DFT results

AuSnSb [Pmn2₁, #31], on the lattice of NiSnSb by HSE06 → theoretical band-gap energy 0.00 eV
KPO₃ [R3m, #160] by PBE0@PBE → theoretical band-gap energy 5.89 eV
TiMoN₂ [Pmmn, #59] by OFR2 → theoretical band-gap energy 0.00 eV
PNO [P-4, #81] by HSE06 → theoretical band-gap energy 6.14 eV
BaCa₂S₃ [Immm, #71] by HSE06 → theoretical band-gap energy 2.74 eV
Zr₂SnS₂Se₄ [P3m1, #156], +2.4% uniaxial strain along [11-20], other dimensions held by rVV10 → theoretical band-gap energy 0.22 eV
Sr₂Mg₂Zn₃AgSi₄ [Cm, #8] by HISS → theoretical band-gap energy 0.00 eV
SnGe₃S₂Se₆ [Pm, #6] by optB88-vdW → theoretical band-gap energy 0.00 eV
MgAg₂SnS₄ [P-42m, #111], -3% biaxial strain in the (001) plane, other dimensions held by SOGGA → theoretical band-gap energy 0.54 eV
LaNiO₃ [Imma, #74], +2.25% shear strain between [010] and [001] by HSE06 → theoretical band-gap energy 0.00 eV; vs experiment: unstrained LaNiO3 (phase not stated): band gap 0 eV (metallic, no gap)
Ta₃TiV₂C₆ [P3m1, #156] by r²SCAN → theoretical band-gap energy 0.00 eV
Ba₄SbAs₃O₁₄ [C2/m, #12] by AM05 → theoretical band-gap energy 0.49 eV
D019 Fe₃Sn [P6₃/mmc, #194], -1% uniaxial strain along [1-100] by HSE06 → theoretical band-gap energy 0.00 eV
FeIn [P6/mmm, #191] by HISS → theoretical band-gap energy 0.00 eV
Rb₂AgRhH₆ [P-3m1, #164], -4.5% biaxial strain in the (0001) plane, other dimensions held by HSE06 → theoretical band-gap energy 3.44 eV
AlBN2 [P3m1], +2.25% shear strain between [11-20] and [1-100] by HSE06 → theoretical band-gap energy 5.43 eV
Sn3O2I2 [C2/m] by HSE06 → theoretical band-gap energy 1.47 eV
γ-Mg₂GeO₄ by LDA → theoretical band-gap energy 3.32 eV; vs experiment: Mg2GeO4 (spinel, Fd-3m): optical gap 5.1 eV (film, spectroscopic ellipsometry)
ordered Sc₀.₅Ga₀.₅N [R-3m, #166] by r²SCAN → theoretical band-gap energy 1.85 eV
Ni₂AuSn₂ [P3m1, #156], at 6 GPa by HSE06 → theoretical band-gap energy 0.00 eV
Sn2Pb3Se2Te3 [R3m], -1.6% uniaxial strain along [1-100] by PBEsol0 → theoretical band-gap energy 0.72 eV
Ba2ZrPtO6 [Fm-3m] by HSE06 → theoretical band-gap energy 3.30 eV
Ga7P5As2 [R3m], on the lattice of Al7P5As2 by PBEsol → theoretical band-gap energy 1.02 eV
ordered Si₀.₅Ge₀.₅ [P-6m2, #187] by r²SCAN → theoretical band-gap energy 0.66 eV; vs experiment: Si0.5Ge0.5 (alloy, amorphous): optical gap 1.43 eV (film, hydrogenated a-Si,Ge:H, about 50 at.% Ge, magnetron sputtered, Tauc plot)
BiBr₃ [C2/m, #12], +0.5% biaxial strain in the (001) plane by r²SCAN+rVV10 → theoretical band-gap energy 3.02 eV
TaRuN2 [Pmm2] by LDA+SOC → theoretical band-gap energy 0.00 eV
Ga₃NP₂ [Imm2, #44] by PBEsol → theoretical band-gap energy 0.27 eV
YLuPdZnO₆ [R3, #146] by B3PW91 → theoretical band-gap energy 3.59 eV
Rh₄Ni [I4/m, #87] by PBEsol → theoretical band-gap energy 0.00 eV
Sr₂CdSe₂F₂ [P-4m2, #115] by mTASK → theoretical band-gap energy 3.76 eV
CaIr2As2 [I4/mmm] by HSE06 → theoretical band-gap energy 0.00 eV
fluorite CaF₂ by LDA → theoretical band-gap energy 7.36 eV; vs experiment: band gap 11.8 eV (indirect)